Simulation summary

gaseous Hf(NMe2)4 (name: tetrakis(dimethylamido)hafnium (TDMAH)) was studied in PBE0-D3(BJ)//ωB97X-D3(BJ) (remark: not checked against measurements), where its vertical ionization energy equals 7.06 eV and its adiabatic ionization energy equals 6.75 eV. the gas-phase reaction Zr(OMe)4(SMe2) → Zr(OMe)4 + Me2S was studied in ωB97M-V//PBE0-D3(BJ) (remark: not checked against measurements), where its bond dissociation enthalpy at 298 K equals 39.6 kJ/mol, its Gibbs energy of reaction at 298 K and 1 bar equals -6 kJ/mol, its Gibbs energy of reaction at 500 K and 1 bar equals -39 kJ/mol and its Gibbs energy of reaction at 700 K and 1 bar equals -70 kJ/mol. Interstitial O in Ag in Fm-3m (under 1 bar each of H2O and H2, if no compound forms) was studied in DFT (r2SCAN) (remark: this method missed its lab check on heats of solution), where its log10 of the solubility in O atoms per host atom (100 °C) equals -33.8, its log10 of the solubility in O atoms per host atom (400 °C) equals -19.5 and its log10 of the solubility in O atoms per host atom (800 °C) equals -12.7. Within DFT-PBEsol, wurtzite Al0.75Sc0.25N co-doped with Ca (2.08% of cation sites) and Zr (2.08% of cation sites) (σ = 0, Al34Sc12ZrCaN48 SQS (one configuration), homogeneous P reversal, wurtzite → h-BN-like → inverted wurtzite) (remark: not checked against measurements) is found to have a switching barrier of 83.3 meV per formula unit, an energy of the reversed state relative to the start, with the dopants left in place of 8.9 meV per formula unit and a spontaneous polarization (half the charge switched along c) of 112.8 μC/cm². An H atom (no metal; nearest O at 2.59 and 3.43 Å; H at 0.747 Å) at an O vacancy holding two H (charge +1; as H2; the missing O was bonded to 1 Ga and 2 Zn; nearest metals Ga at 1.8 Å, Zn at 2.6 Å, Zn at 2.8 Å, In at 3.1 Å and Ga at 3.7 Å) in low-density amorphous InGaZnO4 (4.75 g/cm³) was studied in HSE06 on r2SCAN geometries (remark: not checked against measurements; a learned potential made the glass; the structure isn't a minimum in HSE06; this form is never the stable one in HSE06), where its isotropic ¹H hyperfine coupling equals 3.2 MHz, its principal ¹H hyperfine value (smallest in size) equals 1.7 MHz, its principal ¹H hyperfine value (middle in size) equals 2.2 MHz and its principal ¹H hyperfine value (largest in size) equals 5.6 MHz. Zr_Al at the (110) APB in nickel monoaluminide (NiAl) in Pm-3m, #221 (1/2[1-11] shift, after a sideways translation away from the ideal geometry) was studied in PBEsol on r2SCAN geometries (remark: not checked against measurements), where its segregation energy (on the site nearest the fault plane, negative if bound) equals -0.251 eV. Hf(NMe2)4 adsorbed on bare rutile TiO2(110) (molecular adsorbate, areal density 0.87 nm⁻²) was studied in RPBE-D3//r2SCAN+rVV10 (remark: not checked against measurements; partly dissociated, with a bond stretched by over 18%; the gap nearly closes, so it's sensitive to the cell and method; depends on the slab's thickness; at best metastable, as a reacted form is lower in r2SCAN+rVV10), where its adsorption energy (negative if bound) equals -2.07 eV. scission of surface-bound CHCHCHC into surface-bound CHCHC and CH on Ir(111) was studied in rev-vdW-DF2, where its C-C distance in the transition state (breaking bond) equals 1.95 Å, its magnitude of the transition state's imaginary frequency (rigid slab) equals 464 cm-1, its net Bader charge on the adsorbate in the transition state equals -0.66 e and its zero-point correction to the forward barrier equals -0.08 eV. polar orthorhombic (Pca21) Hf0.5Zr0.5O2 with Ti on 6.25% of the cation sites (biaxially strained (-3%) (111) film, one Hf15Zr15Ti2O64 special quasi-random supercell, monodomain state, direction 1 the long axis and direction 3 the polar axis, with P measured from fluorite) was studied in r2SCAN+rVV10, where its clamped-ion piezoelectric constant e33 equals 0.66 C/m², its internal-strain part of the piezoelectric constant e33 equals -3.02 C/m² and its clamped-ion elastic constant C33 equals 471 GPa. An O atom (of a hydroxyl; neighbours Ga at 1.92 Å (which has 4 O), Ga at 1.93 Å (5 O); H at 0.968 Å; 0.97 Å from the defect) at interstitial H (charge +1; as a hydroxyl; nearest metals Ga at 2.5 Å, Ga at 2.6 Å, Ga at 2.9 Å, Ga at 3.0 Å and Ga at 3.3 Å) in a-Ga2O3 was studied in DFT (r2SCAN) (remark: such values missed their lab check; a learned potential made the glass; the sign means little, as η is near 1), where its quadrupole coupling C_Q of ¹⁷O equals 7.41 MHz and its field-gradient asymmetry η equals 0.93. Within ωB97M-V//PBE0-D3(BJ), the gas-phase reaction [AlF3]2 → 2 AlF3 is found to have a dissociation enthalpy at 298 K of 202.2 kJ/mol, a Gibbs energy of reaction at 298 K and 1 bar of 153 kJ/mol, a Gibbs energy of reaction at 500 K and 1 bar of 118 kJ/mol and a Gibbs energy of reaction at 700 K and 1 bar of 84 kJ/mol. an isolated pair of neutral S and Pb atoms (lowest electronic state found, head-on collision, by centre-of-mass energy) was studied in scalar-relativistic CCSD(T) (remark: not checked against measurements; lacks spin-orbit coupling, which matters here), where its distance of closest approach (at 1 eV) equals 1.778 Å, its distance of closest approach (at 3 eV) equals 1.719 Å, its distance of closest approach (at 10 eV) equals 1.585 Å, its distance of closest approach (at 30 eV) equals 1.382 Å and its distance of closest approach (at 100 eV) equals 1.103 Å. Within ωB97M-V//ωB97X-D3(BJ), gaseous TiF(NMe2) (name: (dimethylamido)fluorotitanium) is found to have a Ti 4s share of the orbital emptied by vertical ionization of 46 %, a Ti 3d share of the orbital emptied by vertical ionization of 46 %, a share of the orbital emptied by vertical ionization that lies outside the free atoms' occupied shells of 5 % and a root-mean-square radius of the orbital emptied by vertical ionization of 1.6 Å. thermal ALD of Mo on Mo(321) from Mo(N(CH3)2)4, then O3, then H2 (doses: 10 Pa for 2 s then 100 Pa for 10 s then 100 Pa for 10 s, with 5 s purges) was studied in a mean-field microkinetic model on optB88-vdW//rev-vdW-DF2 (worse than guessing on published processes) (remark: this model missed its lab check; every site acts as a step edge in the model; the model has no sink for the precursor's carbon, so any that stays limits growth; saturation is unsure, as dense layers rebuild the surface), where its lowest temperature of the ALD window (scanned from 50 to 400 °C) equals 375 °C. Within r2SCAN (VASP), Sb_Ga at the (110) APB in gallium(III) antimonide (GaSb) in F-43m, #216 (q = 0) (remark: not checked against measurements; the reference site may not be converged) is found to have a segregation energy (on the site nearest the fault plane, negative if bound) of -0.132 eV. A Si atom (bonded to 4 O at 1.59 to 1.69 Å; 5.5 Å from the defect's centre; 1.2 Å into the amorphous SiO2 from the interface) at interstitial H (charge +1; 0.4 Å into the amorphous SiO2 from the interface) in a stack of monoclinic HfO2(001) on amorphous SiO2 was studied in r2SCAN ΔSCF on HSE06 geometries (remark: atoms' shifts narrowly missed their lab check; one small model of the interface; the frozen core made Si's shifts 12% too large in test molecules), where its core-level Si 2p binding-energy shift (relative to the same atom without the defect) equals 0.24 eV. Within r2SCAN on r2SCAN+rVV10 geometries, a Si atom (bonded to O and 3 C) of intact adsorbed SiMe3(OEt) on dried amorphous SiO2 substrate with exposed, strained silicon sites and 1.4 × 10¹⁴ free OH groups per cm² (coverage = 0.69/nm2) (remark: one small patch, and a learned potential made the glass; the surface is metastable, as it has a lower form) is found to have a Bader charge of Si (ground state) of 2.86 e, a Bader charge of Si (with the core hole, counting its charge) of 2.05 e and an adsorbate's gain of Bader electrons with the core hole (which overstates the charge transfer) of 0.08. Within r2SCAN+rVV10, the reaction H(g) → H(surface) on Cu(100) surface carrying 11.8 adsorbed hydrogen atoms per nm², with no termination before adsorption (simulation cell with a 1.01 nm² cross-section parallel to the surface) (remark: this method missed its lab check) is found to have a mean reaction energy (from zero up to this coverage) of -2.57 eV. Within transition-state theory with Eckart tunneling on PW6B95-D3(BJ)//ωB97X-D3(BJ), the gas-phase reaction Ru(dmbd)(CO)2 + C6H5OH → RuH(OC6H5)(dmbd)(CO)2 (second reactant: a molecular model of a phenolic hydroxyl; surface modeled: an oxidised carbon mask, or a resist; dmbd: 2,3-dimethylbutadiene) (remark: not checked against measurements; part of the path wasn't followed, so the barrier may be higher) is found to have a log10 of the rate constant in cm³ molecule⁻¹ s⁻¹ (100 °C, high-pressure limit) of -27.5, a log10 of the rate constant in cm³ molecule⁻¹ s⁻¹ (200 °C, high-pressure limit) of -25.2, a log10 of the rate constant in cm³ molecule⁻¹ s⁻¹ (300 °C, high-pressure limit) of -23.7 and a log10 of the rate constant in cm³ molecule⁻¹ s⁻¹ (400 °C, high-pressure limit) of -22.5. Within HSE06-D3(BJ)//r2SCAN+rVV10, the reaction SiH2Cl2(g) → SiH2Cl* + Cl* (dissociative adsorption) at the two atoms of one dimer (bare Si and bare Si) on otherwise H-covered Si0.5Ge0.5(001)-2×1, strained to the lattice of Si (−2.0%) (2.36 nm² cell) (remark: not checked against measurements; one random arrangement of the alloy) is found to have an adsorption energy before reaction (negative if bound) of -0.53 eV and a reaction energy (from the separated reactants to the product) of -2.56 eV. an anatase cell of 16 TiO2 units with gallium replacing 1 of the titanium atoms and 1 H in the interstices (minimum-energy configuration among those examined, symmetry P1, at zero applied stress, ideal anatase axes ordered a ≤ b) was studied in DFT (LDA) (remark: the same calculation in PBEsol on the r2SCAN+rVV10 structure missed its lab check), where its optical permittivity along a equals 6.68, its optical permittivity along b equals 6.56 and its optical permittivity along c equals 6.03. the gas-phase dissociative ionization e⁻ + 4-MeOC6H4NH2 → C7H8NO (SMILES COc1ccc([NH])cc1) + H⁺ + 2 e⁻ (parent molecule: 4-methoxyaniline) was studied in B2GP-PLYP-D3(BJ)//ωB97X-D3(BJ) (remark: this method's mean absolute error is over its lab check's limit; spin-contaminated), where its thermochemical threshold energy at 0 K equals 17.40 eV. The reaction Hf(NMe2)4 → HfC8H24N4(H)* (in which the surface's O-H bond parts, with what it took from the surface in brackets; Hf(NMe2)4 = tetrakis(dimethylamido)hafnium) at a full inhibitor layer of trimethoxy(propyl)silane (bound by Si(nPr)(OMe)3 + H* → SiC5H13O2* + CH4O; 2.5 per nm²) on amorphous HfO2 with 6.7 OH per nm² (1.19 nm² cell) was studied in r2SCAN+rVV10 (remark: not checked against measurements; an unconfirmed saddle; one patch of a glass that a learned potential made), where its transition-state energy (relative to the separated reactants) equals 0.32 eV, its activation barrier (from the adsorbed state) equals 1.01 eV and its shift of the transition-state energy by the inhibitor (inhibited less uninhibited surface, each at its best site) equals 2.77 eV. Within rev-vdW-DF2 on r2SCAN+rVV10 geometries, the reaction Si-Si + HF → Si-F + H-Si of one molecule with one Si-Si bond in hydrogenated a-SiC containing 42 atom % H (Si40C44H60 supercell) (one typical site, d(Si–Si) = 2.48 Å, attacked Si bound to 3 C + 1 Si, leaving Si to 3 C + 1 Si, ∠(attacked–leaving–neighbor) = 99°, 107°, 110°) (remark: not checked against measurements; the glass is a bond-switching model) is found to have an energy of the molecule beside the bond before it reacts (relative to the free gas and the empty glass) of -0.35 eV.